Crystal	Theory	Remark	Result
SnO doped to 10^17 cm⁻³ with sodium and grown at 280 °C with the anion chemical potential a fraction 1 of the way from the anion-poor to the anion-rich limit	our DFT code (r²SCAN)	-	decimal logarithm of the hole number density per cubic centimetre 19.35; acceptor ionization energy EA 0.0606 eV; log₁₀ of the solubility C_sol in cm⁻³ 19.03; dopant supersaturation -0.244 eV
GaP, doped with 10^17.05 cm⁻³ Mg, grown at 850 °C with anion share 0.55	VASP (PBEsol with hybrid band edges)	-	decimal logarithm of the hole number density per cubic centimetre 17.03; acceptor ionization energy EA 0.0392 eV; log10 of the compensating charge density in e/cm³ 13.79; dopant supersaturation -0.345 eV
CdTe doped to 10^17 cm⁻³ with silver and grown at 600 °C with the anion chemical potential a fraction 0.9 of the way from the anion-poor to the anion-rich limit	VASP (PBEsol with hybrid band edges)	-	decimal logarithm of the hole number density per cubic centimetre 16.79; acceptor ionization energy EA 0.0983 eV; log₁₀ of the solubility C_sol in cm⁻³ 19.66; dopant supersaturation -0.488 eV
GaSb doped to 10^18.83 cm⁻³ with beryllium and grown at 400 °C with the anion chemical potential a fraction 0.7 of the way from the anion-poor to the anion-rich limit	HSE (33% exact exchange) defect energies in mass action	-	decimal logarithm of the hole number density per cubic centimetre 18.83; dopant supersaturation -0.230 eV
BAs doped to 10^19 cm⁻³ with beryllium and grown at 900 °C with the anion chemical potential a fraction 0.2 of the way from the anion-poor to the anion-rich limit	VASP (PBEsol)	-	decimal logarithm of the hole number density per cubic centimetre 19.00; acceptor ionization energy EA 0.0454 eV; dopant supersaturation -0.384 eV
SnSe doped to 10^19.6 cm⁻³ with sodium and grown at 300 °C with the anion chemical potential a fraction 0.3 of the way from the anion-poor to the anion-rich limit	VASP (PBEsol)	-	decimal logarithm of the hole number density per cubic centimetre 19.60; acceptor ionization energy EA 0.00147 eV; log10 of the compensating charge density in e/cm³ 14.08; dopant supersaturation -0.0954 eV
Ga-doped Si with a doping level of 10^18.5 cm⁻³ and a growth temperature of 1200 °C	VASP (PBEsol)	-	decimal logarithm of the hole number density per cubic centimetre 18.42; acceptor ionization energy EA 0.0362 eV; dopant supersaturation -0.714 eV
InAs–GaAs alloy (47% GaAs) doped with Zn to 10^19.3 cm⁻³, grown at 600 °C, anion share 0.85 and a hydrogen partial pressure of 10^−1 bar, with a post-growth anneal at 400 °C	HSE (33% exact exchange) defect energies with PBEsol corrections in mass action	-	decimal logarithm of the hole number density per cubic centimetre 19.30; log10 of the compensating charge density in e/cm³ 16.85
B-doped diamond (C) grown at 1500 °C with a dopant concentration of 10^18.5 cm⁻³	our DFT code (r²SCAN)	-	decimal logarithm of the hole number density per cubic centimetre 17.26; acceptor ionization energy EA 0.244 eV; log₁₀ of the solubility C_sol in cm⁻³ 20.04; dopant supersaturation -1.08 eV
GaAs, doped with 10^19.88 cm⁻³ Be, grown at 1000 °C with anion share 0.6 and 10^−1 bar of hydrogen, annealed at 550 °C	VASP (PBEsol)	-	decimal logarithm of the hole number density per cubic centimetre 19.88; log10 of the compensating charge density in e/cm³ 15.82; log₁₀ of the solubility C_sol in cm⁻³ 20.94; dopant supersaturation -0.683 eV
GaAs grown in a hydrogen ambient (10^−1 bar, 475 °C, anion share 0.33) with Zn at a doping level of 10^17 cm⁻³ and given a post-growth anneal at 475 °C	VASP (PBEsol with hybrid band edges)	-	decimal logarithm of the hole number density per cubic centimetre 16.98; acceptor ionization energy EA 0.0223 eV; dopant supersaturation -0.508 eV
4H-SiC, doped with 10^20.2 cm⁻³ Al, grown at 2000 °C with anion share 1	our DFT code (r²SCAN)	-	decimal logarithm of the hole number density per cubic centimetre 19.77; log10 of the compensating charge density in e/cm³ 15.68; dopant supersaturation -0.281 eV
aluminum-doped 4H-SiC with a doping concentration of 10^18.3 cm⁻³, annealed at 1200 °C after growth at 1700 °C, an anion share of 1 and a hydrogen pressure of 10^−1 bar	VASP (PBEsol with hybrid band edges)	hydrogen from H2 or its compound with the anion, whichever gives it the lower chemical potential	decimal logarithm of the hole number density per cubic centimetre 16.09; acceptor ionization energy EA 0.354 eV; log10 of the compensating charge density in e/cm³ 13.82; log₁₀ of the solubility C_sol in cm⁻³ 19.64; dopant supersaturation -0.941 eV
Ge with 10% Si, doped with 10^20.47 cm⁻³ Ga, grown at 900 °C	VASP (PBEsol with hybrid band edges)	-	decimal logarithm of the hole number density per cubic centimetre 20.47; log₁₀ of the solubility C_sol in cm⁻³ 20.62
WS2 doped to 10^20.7 cm⁻³ with tantalum and grown at 1100 °C with the anion chemical potential a fraction 0.9 of the way from the anion-poor to the anion-rich limit	VASP (PBEsol with hybrid band edges)	-	decimal logarithm of the hole number density per cubic centimetre 20.70; dopant supersaturation 0.220 eV
Ge, doped with 10^20.2 cm⁻³ Ga, grown at 900 °C	our DFT code (r²SCAN)	-	decimal logarithm of the hole number density per cubic centimetre 20.20; dopant supersaturation -0.615 eV
GaSe doped to 10^17.8 cm⁻³ with cadmium and grown at 860 °C with the anion chemical potential a fraction 1 of the way from the anion-poor to the anion-rich limit	VASP (PBEsol with hybrid band edges)	-	decimal logarithm of the hole number density per cubic centimetre 16.53; log10 of the compensating charge density in e/cm³ 17.19; log₁₀ of the solubility C_sol in cm⁻³ 17.80; dopant supersaturation 0.000921 eV
MoS2 with 10% WS2, doped with 10^20.7 cm⁻³ Ta, grown at 1100 °C with anion share 1 and 10^−2 bar of hydrogen, annealed at 500 °C	VASP (PBEsol)	hydrogen from H2 or its compound with the anion, whichever gives it the lower chemical potential	decimal logarithm of the hole number density per cubic centimetre 20.70; acceptor ionization energy EA 0.0992 eV; log₁₀ of the solubility C_sol in cm⁻³ 20.72; dopant supersaturation -0.0115 eV
AlSb grown in a hydrogen ambient (10^−1 bar, 400 °C, anion share 0.27) with Zn at a doping level of 10^17.5 cm⁻³ and given a post-growth anneal at 400 °C	our DFT code (r²SCAN)	-	decimal logarithm of the hole number density per cubic centimetre 17.43; dopant supersaturation -0.488 eV
AlSb grown in a hydrogen ambient (10^−1 bar, 680 °C, anion share 0.3) with Mg at a doping level of 10^17.52 cm⁻³ and given a post-growth anneal at 450 °C	our DFT code (r²SCAN)	-	decimal logarithm of the hole number density per cubic centimetre 17.46; dopant supersaturation -0.671 eV
GaP, doped with 10^17.23 cm⁻³ Be, grown at 650 °C with anion share 0.57 and 10^−1 bar of hydrogen, annealed at 550 °C	VASP (PBEsol with hybrid band edges)	-	decimal logarithm of the hole number density per cubic centimetre 17.20; log10 of the compensating charge density in e/cm³ 14.06; dopant supersaturation -0.433 eV
(Ta, O) co-doped MoSe2–40% MoS2 (10^20.7 cm⁻³ Ta, 10^16.3 cm⁻³ O) annealed at 675 °C after growth at 1100 °C in 10^−4 bar of hydrogen at anion share 0	our DFT code (r²SCAN)	hydrogen from H2 or its compound with the anion, whichever gives it the lower chemical potential	decimal logarithm of the hole number density per cubic centimetre 20.70; log₁₀ of the solubility C_sol in cm⁻³ 20.95; dopant supersaturation -0.180 eV
4H-SiC, doped with 10^20.2 cm⁻³ Al and 10^19.8 cm⁻³ Ge, grown at 2075 °C with anion share 0.9	HSE06 defect energies in mass action	-	decimal logarithm of the hole number density per cubic centimetre 19.22; log10 of the compensating charge density in e/cm³ 17.46; dopant supersaturation 0.0422 eV
CuI doped to 10^15 cm⁻³ with zinc and grown at 200 °C with the anion chemical potential a fraction 1 of the way from the anion-poor to the anion-rich limit	VASP (PBEsol with hybrid band edges)	-	decimal logarithm of the hole number density per cubic centimetre 19.03; acceptor ionization energy EA 0.150 eV; log10 of the compensating charge density in e/cm³ 16.09